{"formula": "Ru(0001) (clean surface)", "case": "triisobutylaluminium adsorbed on a full inhibitor layer of aniline (bound by aniline → C6H6N* + ½ H2; 1.9 per nm²), less one molecule per cell,, 1.57 nm² cell", "xc": "r2SCAN+rVV10", "shortest adsorbate–surface Al–Ru distance (Al of the adsorbate, Ru of the surface) [Å]": 2.60, "vertical distance of the precursor's Al above the undisturbed layer's highest heavy atom [Å]": 0.0}